Calculated properties

compound, system, theory, remark, change in the anion's energy on relaxing from the neutral's geometry [eV]
gaseous Ni(OAc), name: (acetato)nickel, ωB97M-V//ωB97X-D3(BJ), a ground state's spin is unsure, -0.04
gaseous Ru(acac), name: (acetylacetonato)ruthenium, ωB97M-V//ωB97X-D3(BJ), a ground state's spin is unsure; spin-contaminated, -0.35
gaseous MoO2(acac), name: (acetylacetonato)dioxomolybdenum, ωB97M-V//ωB97X-D3(BJ), a ground state's spin is unsure, -0.24
gaseous Ru(tBu-dad), "name: (1,4-di-tert-butyl-1,4-diazabutadiene)ruthenium", ωB97M-V//ωB97X-D3(BJ), a ground state's spin is unsure, -0.09
gaseous SbFBr, name: bromofluoroantimony, ωB97M-V//ωB97X-D3(BJ), a ground state's spin is unsure, -0.18
gaseous RhMe2, name: dimethylrhodium, ωB97M-V//ωB97X-D3(BJ), -, -0.03
gaseous AuBr2, name: gold dibromide, ωB97M-V//ωB97X-D3(BJ), -, -0.11
gaseous NiFCl, name: chlorofluoronickel, ωB97M-V//ωB97X-D3(BJ), -, -0.09
gaseous TiCl3(NEtMe), name: trichloro(ethylmethylamido)titanium, ωB97M-V//ωB97X-D3(BJ), -, -0.54
gaseous WF5(OtBu), name: (tert-butoxo)pentafluorotungsten, ωB97M-V//ωB97X-D3(BJ), -, -0.55
gaseous TiCl3(NC4H8), name: trichloro(pyrrolidino)titanium, ωB97M-V//ωB97X-D3(BJ), -, -0.56
gaseous Fe(CO)3, name: tricarbonyliron, ωB97M-V//ωB97X-D3(BJ), a ground state's spin is unsure; spin-contaminated, -0.43